Simulation summary

HISS gives interstitial H in amorphous SnO2 (mean over samples) (remark: a learned potential made the glass; the activation energy is too high, to judge by measurements on In-Ga-Zn oxides) a long-range diffusion barrier relative to the most stable site, q = +1 of 1.41 eV.

HSE06 (relaxed in HSE06) predicts that amorphous indium hafnium oxide (In:Hf = 5:1 in atomic ratio) with interstitial hydrogen (sample #2, 155 atoms) (remark: a learned potential made the glass; the activation energy is too high, to judge by measurements on In-Ga-Zn oxides) has a long-range diffusion barrier relative to the most stable site, q = +1 of 1.26 eV.

HSE06 (relaxed in HSE06) predicts that O-vacancy defect in an a-In-Ga-O film composition of In:Ga = 1:2 (atomic) (sample #4, 180 atoms) (remark: a learned potential made the glass; not checked against measurements; corrected for the glass's own relaxation) has a long-range diffusion barrier relative to the most stable site, q = +2 of 1.52 eV.

HISS gives H interstitial in amorphous In-Ga-Mg-O (In:Ga:Mg = 1:1:1) (sample #6, 154 atoms) (remark: a learned potential made the glass; the activation energy is too high, to judge by measurements on In-Ga-Zn oxides) a long-range diffusion barrier relative to the most stable site, q = +1 of 1.30 eV.

DD-PBE0 predicts that interstitial H in amorphous In-Ga-Zn oxide (In:Ga:Zn = 2:2:1) (168-atom sample no. 7) (remark: a learned potential made the glass; the activation energy is too high, to judge by measurements) has a long-range diffusion barrier relative to the most stable site, q = +1 of 1.14 eV.

HSE06 (relaxed in HSE06) predicts that amorphous tin zinc oxide (Sn:Zn = 1:1 in atomic ratio) with interstitial hydrogen (sample #4, 155 atoms) (remark: a learned potential made the glass; the activation energy is too high, to judge by measurements on In-Ga-Zn oxides) has a long-range diffusion barrier relative to the most stable site, q = +1 of 1.32 eV.

DD-PBE0 predicts that amorphous tin zinc oxide (Sn:Zn = 1:2 in atomic ratio) with interstitial hydrogen (sample #5, 154 atoms) (remark: a learned potential made the glass; the activation energy is too high, to judge by measurements on In-Ga-Zn oxides) has a long-range diffusion barrier relative to the most stable site, q = +1 of 1.23 eV.

HISS predicts that H interstitial in amorphous In-W-Zn-O (In:W:Zn = 3:1:2) (sample #1, 155 atoms) (remark: a learned potential made the glass; the activation energy is too high, to judge by measurements on In-Ga-Zn oxides) has a long-range diffusion barrier relative to the most stable site, q = +1 of 1.12 eV.

DFT-r2SCAN gives amorphous gallium zinc oxide (Ga:Zn = 1:1 in atomic ratio) with interstitial hydrogen (sample #5, 162 atoms) (remark: a learned potential made the glass; the activation energy is too high, to judge by measurements) a long-range diffusion barrier relative to the most stable site, q = +1 of 1.03 eV.

HISS gives amorphous indium gallium oxide (In:Ga = 1:5 in atomic ratio) with interstitial hydrogen (sample #2, 180 atoms) (remark: a learned potential made the glass; the activation energy is too high, to judge by measurements) a long-range diffusion barrier relative to the most stable site, q = +1 of 1.20 eV.